First-principles data

Crystal  System  Theory  Remark  Result
TiN (100), bare  diethylzinc adsorbed on a full inhibitor layer of aniline (bound by aniline → C6H6N* + ½ H2; 4.5 per nm²), A = 1.78 nm² per cell  r2SCAN+rVV10  not checked against measurements  E_ads of the molecule (negative = bound) -0.51 eV
amorphous HfO2 with 6.7 OH per nm²  reaction Hf(NEtMe)4 → HfC12H32N4(H)* (in which the surface's O-H bond parts, with what it took from the surface in brackets; Hf(NEtMe)4 = tetrakis(ethylmethylamido)hafnium) at a full inhibitor layer of ethanol (bound by EtOH + OH* → C2H5O* + H2O; 5.9 per nm²), less one molecule per cell,, 1.19 nm² cell, gas at 10 Pa  transition-state theory on HSE06-D3(BJ)//r2SCAN+rVV10  not checked against measurements; a product has no bond to the surface, and might desorb; an unconfirmed saddle; crowded by its periodic images; one patch of a glass that a learned potential made; the product can fall back, so it assumes a further step that takes 1 s; with estimated vibrations  log10 of net reaction events per site per second at 150 °C, disregarding competing reactions -14.4; log10 of net reaction events per site per second at 250 °C, disregarding competing reactions -15.2; log10 of net reaction events per site per second at 350 °C, disregarding competing reactions -15.7
amorphous SiO2 after drying, with exposed, strained Si and a free OH coverage of 1.4 per nm²  tetrakis(dimethylamido)hafnium adsorbed on a full inhibitor layer of aniline (bound by aniline → C6H6N* + H*; 1.4 per nm²), surface cell area 1.45 nm², p = 10 Pa  transition-state theory on r2SCAN+rVV10  not checked against measurements; one patch of a glass that a learned potential made; the slab has a lower form; with estimated vibrations  log10 of the equilibrium fractional coverage by the intact molecule at 250 °C, ignoring reactions -1.2
Ru(0001), with a quarter layer of O in hcp hollows (2×2)  tetrakis(tert-butoxo)hafnium adsorbed, 1.76 nm² cell, gas at 10 Pa  transition-state theory on r2SCAN+rVV10  not checked against measurements; includes a rearrangement of the surface  log10 of the equilibrium fractional coverage by the intact molecule at 250 °C, ignoring reactions 0.0
bare W(110) slab  reaction [C6H5N]H* + Ta(NtBu)(NMe2)3 → [C6H5N]Ta(NtBu)(NMe2)2* + HNMe2 (Ta(NtBu)(NMe2)3 = (tert-butylimido)tris(dimethylamido)tantalum) at a full inhibitor layer of aniline (bound by aniline → C6H6N* + ½ H2; 2.7 per nm²), less one molecule per cell,, surface cell area 1.48 nm², p = 10 Pa  transition-state theory on rev-vdW-DF2//r2SCAN+rVV10  not checked against measurements; from a constrained structure, not a true saddle; its electronic state is in doubt; with estimated vibrations  log10 of the surface reaction rate constant relative to the adsorbed state, k in s⁻¹, T = 250 °C 3.6
bare Cu(111)  tetrakis(dimethylamido)hafnium adsorbed on a full inhibitor layer of 1,3-diisopropylimidazol-2-ylidene (bound by IiPr → IiPr*; 1.3 per nm²), less one molecule per cell,, 1.48 nm² cell  r2SCAN+rVV10  -  minimum interatomic distance between N of the adsorbed molecule and Cu of the substrate surface 2.06 angstrom; minimum interatomic distance between Hf of the adsorbed molecule and Cu of the substrate surface 2.84 angstrom; elevation of the precursor's Hf above the highest non-hydrogen atom of the undisturbed layer -1.9 angstrom; Bader charge of the adsorbate 0.02 e